{"compound": "ZrTi2Mn", "space_group": "P4/mmm", "system": "(110) surface, 8.5 Å film", "method": "LDA", "electronic DOS in a window of about ±0.2 eV centered on the Fermi energy [states/eV per atom]": 1.232}